* monoclinic Ti5NdSb in P2_1/m, monoclinic: r²SCAN (remark: 4f levels left out) calculated band gap 0.0 eV